[DFT (PBEsol)] NbMnGa [I4mm]: bulk modulus = 181 GPa
[DFT (PBEsol)] Sc2Rh4ZnSn [R-3m]: bulk modulus = 176 GPa